Simulation summary

RbSnO(AsO4) [Pna21] by HSE06 hybrid DFT -> calculated smallest valence-to-conduction band separation at the same k-point 4.21 eV
CaSnTeO6 [P312] by HSE06 hybrid DFT -> calculated smallest valence-to-conduction band separation at the same k-point 4.90 eV
orthorhombic Ba2 O7 Sb2 [Imma] by HSE06 hybrid DFT -> calculated smallest valence-to-conduction band separation at the same k-point 3.28 eV, calculated band gap including spin-orbit coupling 2.94 eV, calculated density 6.47 g/cc, ΔE vs. competing phases 35 meV per atom
orthorhombic P2 S6 Ti1 [Fdd2] by HSE06 hybrid DFT -> calculated smallest valence-to-conduction band separation at the same k-point 2.42 eV
Na2AgF4 [P21/c] by HSE06 hybrid DFT -> calculated smallest valence-to-conduction band separation at the same k-point 3.14 eV
AgGa2AsSe2 [I-4m2] by r²SCANh -> calculated smallest valence-to-conduction band separation at the same k-point 0.92 eV, calculated band gap including spin-orbit coupling 0.84 eV, calculated density 5.51 g/cc, ΔE vs. competing phases 24 meV per atom
tetragonal Ag1 Al1 Mg2 Te4 [I-42m] by HSE06 hybrid DFT -> calculated smallest valence-to-conduction band separation at the same k-point 2.63 eV, calculated band gap including spin-orbit coupling 2.41 eV
monoclinic Cu2 Hg1 In2 S5 [Cm] by HSE06 hybrid DFT -> calculated smallest valence-to-conduction band separation at the same k-point 0.78 eV, calculated band gap including spin-orbit coupling 0.77 eV
KCu2TaSe4 [Ama2] by HSE06 hybrid DFT -> calculated smallest valence-to-conduction band separation at the same k-point 2.57 eV, calculated band gap including spin-orbit coupling 2.53 eV
orthorhombic Cs2 O8 P2 Ti1 [Pnma] by HSE06 hybrid DFT -> calculated smallest valence-to-conduction band separation at the same k-point 5.66 eV
rhombohedral tin(IV) carbonate [R-3] by HSE06 hybrid DFT -> calculated smallest valence-to-conduction band separation at the same k-point 5.96 eV, calculated band gap including spin-orbit coupling 5.07 eV
ScAl(BO3)2 [R-3] by HSE06 hybrid DFT -> calculated smallest valence-to-conduction band separation at the same k-point 6.76 eV, calculated density 3.53 g/cc, ΔE vs. competing phases 14 meV per atom
monoclinic Cd2 Se1 Te3 Zn2 [C2] by HSE06 hybrid DFT -> calculated smallest valence-to-conduction band separation at the same k-point 1.72 eV, calculated band gap including spin-orbit coupling 1.47 eV
Y2Bi2O7 [P21] by HSE06 hybrid DFT -> calculated smallest valence-to-conduction band separation at the same k-point 2.39 eV
cubic Cl6 Li1 Rb2 Tl1 [Fm-3m] by HSE06 hybrid DFT -> calculated smallest valence-to-conduction band separation at the same k-point 2.93 eV
hexagonal Cd1 Cs6 Se4 [P6_3mc] by r2SCAN meta-GGA -> calculated smallest valence-to-conduction band separation at the same k-point 2.01 eV